formula	case	theory	remark	aluminum-hydrogen distance in the activated complex (bond being broken) [Å]	absolute value of the transition-state imaginary frequency, frozen slab [cm-1]	net Bader charge of the adsorbate at the transition state [e]	change in forward activation energy on including zero-point energy [eV]
reaction AlH(CH3)2* → Al(CH3)2* + H* on Al-terminated γ-TiAl(110) precovered with 17.5 F per nm²	1.37 nm² cell	rev-vdW-DF2	the layer has a lower arrangement that the search missed; the barrier may be too high, as the path starts above the reactants' lowest state; the surface itself rearranges; the layer rearranges into a higher form than its reference, and a lower one may exist; the search may have missed a lower arrangement of the layer; may include a further rebuilding of the surface	3.58	43	0.27	-0.05